Calculated properties

1. m-HfO2(-111) with surface chlorine in both bridging (6.9 nm⁻²) and terminal (2.3 nm⁻²) positions, reaction Cl* + Hf(MeCp)2Me(OMe) → Me* + Hf(MeCp)2Cl(OMe) (Hf(MeCp)2Me(OMe) = methoxo(methyl)bis(methylcyclopentadienyl)hafnium), 1.31 nm² periodic slab model: optB88-vdW//r2SCAN+rVV10 (remark: r2SCAN+rVV10 missed its lab check on barriers; includes the strain of a crowded layer) reaction barrier from the adsorbed state 1.72 eV, energy of the transition state with respect to the separated reactants 0.77 eV
2. amorphous WO3 with 4.1 OH per nm² (a model of tungsten's native oxide), carrying the product of O-H* + Ru(cymene)(chd) → O-Ru(chd)(cymene·H)*, reaction Ru(chd)(cymene·H)* + H2 → RuH(chd)* + cymene·H2 (with further changes of bonds), 1.46 nm² periodic slab model: HSE06-D3(BJ)//r2SCAN+rVV10 (remark: not checked against measurements; a lower path may exist; one patch of a glass that a learned potential made) reaction barrier from the adsorbed state 1.04 eV, energy of the transition state with respect to the separated reactants 0.96 eV
3. TiN(111) with a full monolayer of O at the next-layer N lattice sites and 1/3 ML H bonded to O, reaction CoCp(CO)2 → Co(C5H5)(CO)* + CO (CoCp(CO)2 = dicarbonyl(cyclopentadienyl)cobalt), 0.93 nm² periodic slab model: r2SCAN+rVV10 (remark: this method missed its lab check on barriers; a lower path may exist; a structure isn't fully relaxed) reaction barrier from the adsorbed state 2.00 eV, energy of the transition state with respect to the separated reactants 1.03 eV
4. disordered RuO2 layer on Ru(0001), with 3.8 OH per nm² (a model of ruthenium's native oxide), carrying the product of WF6 → WF5* + F* (with further changes of bonds), reaction WF5* + H2 → WHF4* + HF, 1.57 nm² cell: optB88-vdW//r2SCAN+rVV10 (remark: not checked against measurements; its electronic state is in doubt; one patch of a glass that a learned potential made; the precursor's own reaction is doubtful) reaction barrier from the adsorbed state 1.55 eV, energy of the transition state with respect to the separated reactants 1.45 eV, energy change of reaction from isolated reactants to adsorbed products 1.17 eV, reaction energy between isolated reactants and isolated products 1.48 eV, desorption energy of the gaseous by-product 0.31 eV
5. wurtzite CoO(0001) with 5.7 bridging OH per nm² (a model of cobalt's native oxide), reaction Si(nPr)(OMe)3 → Si(nPr)(OMe)2* + OMe* (Si(nPr)(OMe)3 = trimethoxy(propyl)silane), 1.40 nm² cell: rev-vdW-DF2//r2SCAN+rVV10 (remark: r2SCAN+rVV10 missed its lab check on barriers; a higher saddle may lie on the way; a lower path may exist; includes a rearrangement of the surface; this method nearly closes the oxide's gap) reaction barrier from the adsorbed state 0.67 eV
6. β-Si3N4(0001) (surface coverage per nm²: 6.0 Cl, 6.0 NH), reaction HfCl4 → HfCl4 (which only trades Cl with the surface, and is left with no bond to it), 1.50 nm² periodic slab model: HSE06-D3(BJ)//r2SCAN+rVV10 (remark: r2SCAN+rVV10 missed its lab check on barriers) reaction barrier from the adsorbed state 1.71 eV, energy of the transition state with respect to the separated reactants 1.25 eV
7. 2×1 reconstruction of Si(100) with one OH and one H coadsorbed on each dimer and OH at the same end of every dimer in a row, reaction Ru(tmm)(CO)3 → Ru(tmm)(CO)2* + CO (Ru(tmm)(CO)3 = tricarbonyl(trimethylenemethane)ruthenium), 1.18 nm² periodic slab model: optB88-vdW//r2SCAN+rVV10 (remark: r2SCAN+rVV10 missed its lab check on barriers) reaction barrier from the adsorbed state 1.62 eV, energy of the transition state with respect to the separated reactants 0.94 eV
8. Ge(100)-(2×1):H with one H per dimer atom, reaction Ge-H* + SnCl4 → Ge-SnCl3* + HCl, 1.28 nm² periodic slab model: r2SCAN+rVV10 (remark: this method missed its lab check on barriers; an approximate top, which may be no true saddle) reaction barrier from the adsorbed state 1.09 eV, energy of the transition state with respect to the separated reactants 0.65 eV
9. Cu (111), bare, reaction Mn(iPr-amd)2 → C16H33MnN4* + H* (by C-H scission; Mn(iPr-amd)2 = bis(N,N'-diisopropylacetamidinato)manganese), 1.48 nm² periodic slab model: optB88-vdW//r2SCAN+rVV10 (remark: r2SCAN+rVV10 missed its lab check on barriers; crowded by its periodic images; the adsorbed molecule has a nearly broken bond) reaction barrier from the adsorbed state 1.12 eV
10. bare (010) surface plane of NiSi (Pnma indexing, shortest cell edge along b), reaction Hf(NMe2)4 → Hf(NMe2)3* + NMe2* (Hf(NMe2)4 = tetrakis(dimethylamido)hafnium) at a full inhibitor layer of butanethiol (bound by BuSH → C4H9S* + H*; 4.4 per nm²), 1.13 nm² periodic slab model: optB88-vdW//r2SCAN+rVV10 (remark: not checked against measurements; crowded by its periodic images; from a constrained structure, not a true saddle; the slab has a lower form) reaction barrier from the adsorbed state 4.53 eV
11. hydroxylated m-ZrO2(-111) slab carrying 4.5 bridging OH per nm², reaction O-H* + Ru(acac)3 → O-Ru(acac)2* + Hacac (Ru(acac)3 = tris(acetylacetonato)ruthenium), 1.33 nm² periodic slab model: rev-vdW-DF2//r2SCAN+rVV10 (remark: r2SCAN+rVV10 missed its lab check on barriers; a lower, reacted state exists; crowded by its periodic images) reaction barrier from the adsorbed state 0.99 eV
12. uncovered cubic TaN(100) in a distorted form, reaction SiMe2(NMe2)2 → C6H17N2Si* + H* (by C-H scission, with the H going to the surface's N; SiMe2(NMe2)2 = bis(dimethylamino)dimethylsilane), 1.54 nm² periodic slab model: RPBE//r2SCAN+rVV10 (remark: r2SCAN+rVV10 missed its lab check on barriers; a structure isn't fully relaxed; its electronic state is in doubt; the ideal slab's distortion is peculiar to this cell) reaction barrier from the adsorbed state 0.93 eV, energy of the transition state with respect to the separated reactants 1.30 eV
13. amorphous Ta2O5 with 4.7 OH/nm² after Ru(chd)(CO)3 → Ru(chd)(CO)2* + CO, reaction Ru(chd)(CO)2* + H2 → RuH(CO)2(chd·H)* (and then RuC8H10O2 leaves to the gas), 1.27 nm² periodic slab model: ωB97M-V//r2SCAN+rVV10 (remark: not checked against measurements; a higher saddle may lie on the way; a lower path may exist; one patch of a glass that a learned potential made; the precursor's own reaction is doubtful; the saddle may be that of another motion; the slab has a lower form) reaction barrier from the adsorbed state 0.84 eV, energy of the transition state with respect to the separated reactants 0.73 eV
14. bare C54-TiSi2(001), reaction C4H9S* → C4H8 + SH* at a full inhibitor layer of butanethiol (bound by BuSH → C4H9S* + H*; 5.1 per nm²), 1.57 nm² cell: RPBE//r2SCAN+rVV10 (remark: r2SCAN+rVV10 missed its lab check on layers' densities and losses; the slab has a lower form) ΔE‡ 1.70 eV, reaction energy with products adsorbed 0.95 eV, energy of reaction to the separated products 0.16 eV, desorption energy of the gaseous by-product -0.79 eV
15. W (110), bare, reaction [C3H2N2]H* + MoCl5 → [C3H2N2]MoCl4* + HCl at a full inhibitor layer of imidazole (bound by imidazole → C3H3N2* + ½ H2; 6.1 per nm²), 1.48 nm² periodic slab model: r2SCAN+rVV10 (remark: not checked against measurements; from a constrained structure, not a true saddle; the adsorbed precursor is ionized, so this holds only at about one per cell) reaction barrier from the adsorbed state 1.95 eV
16. Si0.5Ge0.5(100)-(2×1):H (1 H per dimer atom), reaction Ge-H* + MoCl5 → Ge-MoCl4* + HCl, 1.22 nm² periodic slab model: HSE06-D3(BJ)//r2SCAN+rVV10 (remark: r2SCAN+rVV10 missed its lab check on barriers; one random arrangement of the alloy) reaction barrier from the adsorbed state 0.49 eV, energy of the transition state with respect to the separated reactants -0.59 eV